- chlorine-terminated Si(001)-2×1 surface, in-plane strain +3.0% (positive = tensile), reaction H2(g) + Cl* → H* + HCl(g) (exchange with a surface group; the two bonds swap partners) at a surface Si atom, 2.51 nm² surface cell: r²SCAN+rVV10 H-Si bond length of the newly formed bond in the product 1.49 angstrom
- Si(001)-(2×1) with no spectator adsorbates around the reaction site, reaction SiH2* → SiH* + H* (decomposition of an adsorbed fragment; the group's H moves to a surface Si atom that is bonded to its site) bridging neighbouring atoms of two dimers in one row (Si and Ge), 2.36 nm² surface cell: r²SCAN+rVV10 (remark: a state with two lone dangling bonds may have a lower, spin-polarized form) H-Si bond length of the newly formed bond in the product 1.49 angstrom